Calculated properties

amorphous 17Ta2O5·29.2ZrO2·26.9HfO2·26.9SiO2 was studied in r2SCAN with HSE06's shift (remark: a learned potential made the glass), where its computed optical gap E_opt from Tauc extrapolation equals 4.94 eV and its index of refraction at 633 nm equals 1.969.
Within r2SCAN with HSE06's shift, amorphous 54TiO2·46SiO2 (remark: a learned potential made the glass) is found to have a computed optical gap E_opt from Tauc extrapolation of 4.42 eV and an index of refraction at 633 nm of 1.875.
Within r2SCAN with HSE06's shift, amorphous Al80Si20 oxide (remark: a learned potential made the glass) is found to have a computed optical gap E_opt from Tauc extrapolation of 5.85 eV and an index of refraction at 633 nm of 1.645.
amorphous Hf63Nb25Ta12 oxide was studied in r2SCAN with HSE06's shift (remark: a learned potential made the glass), where its computed optical gap E_opt from Tauc extrapolation equals 4.41 eV and its index of refraction at 633 nm equals 2.144.
amorphous 70.1SiO2·22.1Al2O3·7.8P2O5 was studied in r2SCAN with HSE06's shift (remark: a learned potential made the glass), where its computed optical gap E_opt from Tauc extrapolation equals 6.79 eV and its index of refraction at 633 nm equals 1.513.
Within r2SCAN with HSE06's shift, amorphous Hf80Mg20 oxynitride with 41% N (remark: a learned potential made the glass) is found to have a computed optical gap E_opt from Tauc extrapolation of 3.52 eV and an index of refraction at 633 nm of 2.332.
Within r2SCAN with HSE06's shift, amorphous Bi24Te76 oxide (remark: a learned potential made the glass) is found to have a computed optical gap E_opt from Tauc extrapolation of 3.46 eV and an index of refraction at 633 nm of 2.265.
amorphous Zr0.54Hf0.46O1.333N0.444 was studied in r2SCAN with HSE06's shift (remark: a learned potential made the glass), where its computed optical gap E_opt from Tauc extrapolation equals 3.62 eV and its index of refraction at 633 nm equals 2.342.